Formula  Space group  System  Functional  Result
osmium ruthenium iron phosphide (OsRuFe₂P₄)  #6  -  TM  DOS within ~0.2 eV of EF 0.362 states/eV per atom; electron spin polarization in an energy window around EF -49.92 %; highest spin magnetic moment among all atomic sites 0.302 μ_B
Mo₃Zr₃Ge₂Si  #189  using the Zr₃Ru₃Ge₂Si cell parameters  hybrid DFT (HSE06)  DOS within ~0.2 eV of EF 0.795 states/eV per atom